DFT results

one F atom on free-standing graphene with a divacancy rebuilt as three pentagons and three heptagons by r2SCAN+rVV10 (remark: r2SCAN+rVV10 missed the one such barrier measured; bonds of the sheet break open; the atom probably desorbs more easily than it passes) => activation energy for crossing the sheet from the site where it lands 4.29 eV
one Ga atom on free-standing monolayer 1H-MoS2 with three empty S columns about one ring, where it lands, in a periodic sheet of 75 atoms by r2SCAN+rVV10 => E$_{HOMO}$ vs. vacuum level on the side with the atom -5.67 eV, bottom empty electronic level, measured from the vacuum level on the side where the atom sits -5.06 eV
cubic VC (Fm$\bar{3}$m, #225), one B atom captured by the V monovacancy, B next to 4 C, host C displaced off the lattice sites by PBEsol on rescaled r2SCAN geometries (remark: not checked against measurements; run without spin, though r2SCAN would give the crystal moments; the lone vacancy reconstructs, with host C displaced off the lattice sites) => E$_{b}$ of interstitial B to the vacancy (no ZPE, E$_{b}$ > 0 for attraction) 2.41 eV, trapping energy of interstitial boron at the vacancy (positive if trapping is favourable, including r2SCAN zero-point energy) 2.43 eV
clean GaAs(110) surface after uptake of 13.3 F atoms/nm², removal of one surface atom as GaF(g), 1.35 nm² cell by rev-vdW-DF2//r2SCAN+rVV10 (remark: not checked against measurements; a rebuilt layer, which a real surface needn't reach; an upper bound) => E$_{removal}$ (easiest site found, any ligands from the surface) 3.53 eV
initially bare 4H-SiC(11-20), after adsorbing 7.5 F per nm², 1.07 nm² cell by r2SCAN+rVV10 => q_F from Bader charge analysis, averaged over added F with 1 Si in the first coordination shell -0.87 e, average F–Si bond length of added F bonded to 1 Si 1.590 Å
wurtzite GaN (P63mc), Cd on Ga's site next to Sn on Ga's site, charge +1, spin 1/2, about Cs symmetry, nucleus: Ga with 4 N at 1.92 to 1.98 Å, 5.2 Å from the atom with the most spin, mean of 2 alike by DFT-HSE06 => ⁶⁹Ga nuclear quadrupole coupling eQV_zz/h 13.2 MHz, EFG asymmetry parameter η 0.43, local spin population from Voronoi analysis 0.002 electrons, s-projected spin magnetization within the atom's PAW sphere -0.001 electrons, N$_{p}$↑ − N$_{p}$↓ in the atom's PAW sphere 0.002 electrons, d-orbital spin population in the atom's PAW sphere 0.002 electrons
β-Si$_{3}$N$_{4}$(0001) functionalized with 6.0 F/nm² and 6.0 NH/nm², one impact of a neutral 50 eV Ar atom, incident along the normal, aimed at a point 0.1 Å from the highest Si atom, on a line that passes 0.93 Å from F 1.1 Å above the top and 0.10 Å from Si 0.1 Å below the top, slab at 0 K, depths below the host's highest atom, negative above it by r2SCAN molecular dynamics (remark: one trajectory, not a mean) => nearest-neighbor distance d$_{NN}$ of the projectile at 0.8 fs 3.22 Å, nearest-neighbor distance d$_{NN}$ of the projectile at 5 fs 2.61 Å, nearest-neighbor distance d$_{NN}$ of the projectile at 9.2 fs 2.02 Å, nearest-neighbor distance d$_{NN}$ of the projectile at 13.6 fs 1.57 Å, nearest-neighbor distance d$_{NN}$ of the projectile at 18.7 fs 1.64 Å, nearest-neighbor distance d$_{NN}$ of the projectile at 25 fs 1.53 Å
α-cristobalite SiO2(101) with 4.9 single silanols per nm², C atom (in C8H20HfN2; bonded to 2 H, N and C; C-N 1.47 Å, C-C 1.53 Å; one of 3 alike) of the adsorbed product of the step O-Hf(NEt2)3* + H → O-Hf(NEt2)2* + HNEt2 (earlier: Hf(NEt2)4 binds at O-H and loses NEt2 as HNEt2), coverage 0.61 per nm² by r2SCAN+rVV10 (remark: the product may have lower forms) => smallest bond length d(C–H) 1.09 Å, length of the longest carbon–hydrogen bond 1.10 Å, perpendicular height above the outermost heavy atom of the adsorbate-free substrate 2.0 Å